DFT results

Task: estimate the PBEsol result for monoclinic Ba₃In₄Ge₂ in C2/m, monoclinic.
Answer: bulk modulus 33 GPa

Q: What does HSE06 give for a (101) slab of tetragonal Ag₇Cu₃ in P4/mmm, tetragonal (8.5 Å thick layer)?
A: The density of states within about 0.2 eV of the Fermi level is 0.260 states/eV per atom.

Task: estimate the PBEsol result for the (100) surface of Sc5NO5 in C2/m (4.7 Å film).
Answer: surface energy 2.65 J/m2

Task: estimate the HSE06 result for a (110) slab of tetragonal Ru₂CoNi₂Al₅ in P4mm, tetragonal (6.2 Å thick layer).
Answer: calculated band gap 0.00 eV

Task: estimate the DD-RSH-CAM result for a Sb_Te center in trigonal Cs₆OTe₂ in P3̄, trigonal (substitution level 1/6).
Answer: calculated gap between filled and empty levels 1.633 eV and largest spin moment on one atom 0.477 μB

Q: What does TPSS give for an Ag_Mg center in tetragonal ordered Mg₀.₂₅Cd₀.₇₅Po in I4̄2m, tetragonal (substitution level 1/4) (remark: doubtful: it includes the strain energy of another functional's geometry)?
A: The substitution energy is 1.98 eV.

Q: What does r²SCAN give for a (010) slab of monoclinic K₂PbSn₂Se₄ in C2/m, monoclinic (6.2 Å thick layer)?
A: The electron affinity is 3.20 eV.

Q: What does HSE06 give for a Ge_Al center in NiAs-type AlP (substitution level 1/36)?
A: The substitution energy is 1.58 eV.